Calculated properties

Formula; Space group; System; Functional; Remark; Result
intermetallic CaNi₂Ga(101̄0) surface; P6₃/mmc; 7.1 Å thick; r2SCAN; -; surface formation energy 1.67 J/m2
intermetallic Ba₂Zn₃In₂; C2/m; neutral zinc vacancy (6-fold site), vs. pure elements, 28 atoms/cell; HSE06; doubtful: it includes the strain energy of another functional's geometry; energy of formation 0.50 eV
Mg2MnI6; -; neutral Mg vacancy in a sheet, 36-atom cell, from the pure elements; optPBE-vdW; doubtful: it includes the strain energy of another functional's geometry; energy of formation 3.81 eV
Ba4N2HI; R-3m; -; r2SCAN; -; "computed widest DOS gap near the Fermi level E_F 1.371 eV; computed energy gap between occupied and unoccupied states 1.371 eV"
intermetallic IrRhCoCu(112̄0) surface; P3m1; 5.3 Å thick; r2SCAN; doubtful; surface formation energy 2.50 J/m2
In2TeS; Ima2; -; LDA; doubtful: the cell and its end members may not have kept one structure; InTe–InS mixing energy (I4/mcm endmembers as reference) 26.36 meV atom⁻¹
scandium zirconium nitride ScZr₆N₈; Fm3̄m; neutral nitrogen self-interstitial, calculated in a cell of 30 atoms; r2SCAN; -; near-Fermi-level density of states (DOS, window half-width ≈ 0.4 eV) 0.180 states/eV per atom
sodium calcium tin bromide Na₂CaSnBr₆; R3; -; r2SCAN; -; "lattice parameter a 7.407 Å; c 20.06 Å"
BaNiSe2O8; R-3; P substituting for O (3-fold site), 1 in 32; PBEsol; doubtful: the cell isn't fully relaxed; "net spin magnetisation per cell 7 Bohr magnetons; largest local spin magnetic moment μ_spin 1.567 Bohr magnetons"
CsTiSeS₂(100) surface; P1̄; 16.1 Å thick; r2SCAN; -; E_vac − E_CBM 4.08 eV
Ti₃Pt₂PdZn₂Al(010) surface; Amm2; 12.8 Å thick; HISS; -; work function φ 4.54 eV
Ga5AlN6; Pm; neutral N vacancy (site 6 of 6), 24-atom cell, from the pure elements; optB88-vdW; doubtful: it includes the strain energy of another functional's geometry; energy of formation 3.47 eV